DFT results

DD-PBE0 on HSE06 geometries gives the complex formed by a N-for-O substitution and a Ca-for-Zr substitution (N_O–Ca_Zr) in monoclinic O₂Zr (space group P2₁/c) (charge +2, spin 1/2, on the O site with 3 Zr at a mean 2.09 Å, about C1 symmetry, nucleus: Zr with 7 O at 2.04 to 2.49 Å, 3.41 Å from the atom with the most spin) (remark: the isotropic part is numerically unsure by about 3 MHz; the isotropic part lacks core polarization) an isotropic ⁹¹Zr hyperfine coupling a of -7.03 MHz.
PBEsol on HSE06 geometries gives the complex formed by a vacant O site and a Ga-for-Hf substitution (Va_O–Ga_Hf) in ordered Hf₀.₅Zr₀.₅O₂ (space group Pc) (polar orthorhombic phase, Hf and Zr in alternate (001) planes, charge 0, spin 1/2, on the O site with 2 Hf and 1 Zr at a mean 2.11 Å, about C1 symmetry, nucleus: Zr with 6 O at 2.01 to 2.19 Å, 3.98 Å from the atom with the most spin) (remark: this charge is never the stable one; the isotropic part is numerically unsure by about 3 MHz; the isotropic part lacks core polarization) an isotropic ⁹¹Zr hyperfine coupling a of -21.5 MHz.
HSE predicts that Ta on Hf's site next to Zr on Hf's site in HfO2 (space group Pca21) (charge 0, spin 1/2, about C1 symmetry, nucleus: Zr with 7 O at 2.04 to 2.28 Å, part of the defect, 3.77 Å from the atom with the most spin) (remark: hardly checked against measurements for such a metal; the isotropic part is numerically unsure by about 3 MHz; the electron may be partly the host's own; the isotropic part lacks core polarization) has an isotropic ⁹¹Zr hyperfine coupling a of 4.62 MHz.
r2SCAN on HSE06 geometries predicts that the complex formed by a vacant Zr site and a P-for-Si substitution (Va_Zr–P_Si) in O₄SiZr (space group I4₁/amd) (charge 0, spin 1/2, about C1 symmetry, nucleus: Zr with 8 O at 1.97 to 2.38 Å, 2.38 Å from the atom with the most spin) (remark: this charge is never the stable one; the isotropic part is numerically unsure by about 3 MHz; the isotropic part lacks core polarization; in a test radical the isotropic part was over 25% off the all-electron value) has an isotropic ⁹¹Zr hyperfine coupling a of 7.14 MHz.
DD-PBE0 on HSE06 geometries gives the complex formed by a vacant Al site and a Zr-for-Al substitution (Va_Al–Zr_Al) in wurtzite AlN (charge +1, spin 3/2, about Cs symmetry, nucleus: Zr with 5 N at 1.96 to 2.93 Å, part of the defect, 4.45 Å from the atom with the most spin) (remark: the ground state is unsure; the isotropic part is numerically unsure by about 3 MHz; the isotropic part lacks core polarization) an isotropic ⁹¹Zr hyperfine coupling a of 1.47 MHz.
DD-PBE0 on HSE06 geometries gives the complex formed by a Zr-for-Al substitution and a N-for-O substitution (Zr_Al–N_O) in sapphire (Al₂O₃) (charge -1, spin 1/2, about C1 symmetry, nucleus: Zr with 1 N at 2.06 Å and 5 O at 2.07 to 2.22 Å, part of the defect and with the most spin) (remark: hardly checked against measurements for such a metal; much of the isotropic part may be the PAW potential's error; the isotropic part is numerically unsure by about 3 MHz; the orbital term is left out, and may be large; the isotropic part lacks core polarization) an isotropic ⁹¹Zr hyperfine coupling a of 163 MHz.